Computed values

1. Cd₂InPN₄ (space group Pmn2₁, no. 31), same cell size and shape as Mg₂InPN₄: DD-RSH-CAM computed electronic band gap 2.57 eV